Simulation summary

The etch step (*O)3Si(NH2) + HF(g) + HF(g) → (*O)2SiF(NH2) + *OH + HF(g) (HF breaking the Si-O back bond, with a second HF as the proton's relay) on α-cristobalite SiO2(101) at 4.9 NH2/nm² (in-plane cell area of 1.63 nm²) was studied in transition-state theory on r²SCAN+rVV10 (remark: this method missed its lab check on barriers; a higher saddle may lie on the way; the products lie above the transition state; the surface is metastable, as it has a lower form), where its log10 of the rate constant of crossing the barrier in s⁻¹ (from the adsorbed state, 25 °C) equals -12.7, its log10 of the rate constant of crossing the barrier in s⁻¹ (from the adsorbed state, 250 °C) equals -2.1 and its log10 of the rate constant of crossing the barrier in s⁻¹ (from the adsorbed state, 600 °C) equals 3.6.